Task: estimate the HSE06 result for Ca5V3O13 (#176).
Answer: formation energy -2.86 eV/atom

Q: What does r2SCAN give for Cd3WN4 (I-42m)?
A: The formation energy is -0.10 eV/atom.